Simulation summary

a Si dangling bond (backed by three C) near the interface of SiO2 on the polar faces of 4H-SiC, 0.8 Å into the 4H-SiC from interface 1, the Si face, (0001), of 4H-SiC against SiO2, total charge 0, reaction: Si• + NH3 → Si-NH2 + H
functional: LC-ωPBE
remark: one path at one site in one model; an end point may not be fully relaxed; not checked against measurements
final-state energy, E_FS, with the bare neutral dangling bond and NH₃ in the gas phase as the energy zero: 2.15 eV

Si-centred dangling bond with O₂Si back-bonds near the interface of SiO₂ grown on Si(110), 1.4 Å into the amorphous SiO2 from interface 1, total charge 0, reaction: Si• + NH3 → Si-NH2 + H
functional: DFT-r2SCAN
remark: one path at one site in one model; the released atom ends up bonded, not free; an end point may not be fully relaxed; the path dips below its end; not checked against measurements
final-state energy, E_FS, with the bare neutral dangling bond and NH₃ in the gas phase as the energy zero: -0.28 eV

Ge2O≡Si• center near the interface of HfO₂/SiO₂ with Si₀.₇₅Ge₀.₂₅(001) coherently strained to Si, 0.4 Å into the Si0.75Ge0.25 from interface 4, the lower (001) face of Si0.75Ge0.25 against SiO2, total charge 0, reaction: Si• + NH3 → Si-NH2 + H
functional: RPBE
remark: one path at one site in one model; the bonds that change differ from those named; the end was held apart, and is no minimum; the released atom ends up bonded, not free; not checked against measurements
final-state energy, E_FS, with the bare neutral dangling bond and NH₃ in the gas phase as the energy zero: 0.65 eV

a Si dangling bond (backed by three Si) near the interface of HfO2/SiO2 on Si(001), 0.6 Å into the Si from interface 4, the lower (001) face of Si against SiO2, total charge 0, reaction: Si• + NH3 → Si-NH2 + H
functional: RPBE
remark: one path at one site in one model; the released atom ends up bonded, not free; the bonds that change differ from those named; the products have a lower arrangement; not checked against measurements
final-state energy, E_FS, with the bare neutral dangling bond and NH₃ in the gas phase as the energy zero: 1.67 eV

dangling bond of O3≡Si• type near the SiO₂/Si₀.₇₅Ge₀.₂₅(110) interface (Si₀.₇₅Ge₀.₂₅ strained to Si), 4.3 Å into the amorphous SiO2 from interface 2, total charge 0, reaction: Si• + NH3 → Si-NH2 + H
functional: r2SCAN+rVV10
remark: one path at one site in one model; the bonds that change differ from those named; an end point may not be fully relaxed; the products have a lower arrangement; not checked against measurements
final-state energy, E_FS, with the bare neutral dangling bond and NH₃ in the gas phase as the energy zero: -0.41 eV

Si₄O₅N₂ on a Si(001) substrate, Si dangling bond (backed by three Si, a model of the Pb1 centre) near the interface, 1.0 Å into the Si from interface 2, total charge 0, reaction: Si• + NH3 → Si-NH2 + H
functional: DFT-r2SCAN
remark: one path at one site in one model; the bonds that change differ from those named; the released atom ends up bonded, not free; not checked against measurements
final-state energy, E_FS, with the bare neutral dangling bond and NH₃ in the gas phase as the energy zero: 0.49 eV

a Ge dangling bond (backed by three O) near the interface of GeO2 on Ge(001), 3.7 Å into the amorphous GeO2 from interface 2, total charge 0, reaction: Ge• + NH3 → Ge-NH2 + H
functional: HISS
remark: one path at one site in one model; the bonds that change differ from those named; an end point may not be fully relaxed; the end is hardly a minimum; the products have a lower arrangement; not checked against measurements
final-state energy, E_FS, with the bare neutral dangling bond and NH₃ in the gas phase as the energy zero: 1.28 eV